First-principles data

Cs2Se, (010) film, about 10 Å thick | DFT-r2SCAN | electron affinity (EA): 0.63 eV
rhombohedral Y2Ir3Ga (space group R-3m, #166), Y_{Ga}⁰, 48-atom cell, from the pure elements | DFT-PBEsol | E_f: 1.68 eV
rhombohedral Mg2ScNbO6 (space group R3, #146), Cl_{O} (site 1 of 2), 1 in 24 | PBEsol+DMFT | max. long-lived d moment (PM state): 0.869 Bohr magnetons | max. instantaneous d moment: 1.513 Bohr magnetons
hexagonal Pt3In2 (space group P6_3/mmc, #194) | HISS (remark: doubtful) | average DOS within approximately ±0.4 eV of the Fermi level: 0.145 states/eV per atom
tetragonal BaZn2InSn (space group P4/nmm, #129), (100) facet, 9.3 Å film | PET-OMAD-S (machine-learned potential) | surface formation energy: 0.68 J/m²
cubic BaPtGe (space group P2_13, #198), K_{Ba}, 25% K | DFT-r2SCAN | average DOS within approximately ±0.4 eV of the Fermi level: 0.399 states/eV per atom
triclinic TaNb3Mo (space group P-1, #2), Bi_{Ta}, 1 in 6 | BEEF-vdW (remark: doubtful: it includes the strain energy of another functional's geometry) | ΔE_sub: 1.03 eV
Ruddlesden-Popper Ba2ZrO4 (space group I4/mmm), Ge substituting for O (next to 1 Zr), 1 in 20 | DFT-r2SCAN | net magnetic moment of the simulation cell (spin only): 2 Bohr magnetons
Na2TiO3, (001) film, about 8 Å thick, with Li for the outermost Na | DFT-r2SCAN | ionization potential: 6.55 eV
Ta5Si3 (space group Fmmm), Ag substituting for Ta (11-fold site), 1 in 20 | r2SCAN+rVV10+SOC | average DOS within approximately ±0.4 eV of the Fermi level: 0.314 states/eV per atom
Ruddlesden-Popper strontium orthotitanate, Ba_{Sr}, 1 in 10 | DFT-r2SCAN | a-axis lattice constant: 3.900 angstrom | c-axis length: 12.67 angstrom | ⟨d_NN⟩ (dopant site, 9-fold coordination): 2.755 angstrom | relative change in volume per atom: 1.270 %
Ti2In5, slab cut parallel to the (100) plane, about 10 Å thick | DFT-r2SCAN | theoretical band gap: 0.00 eV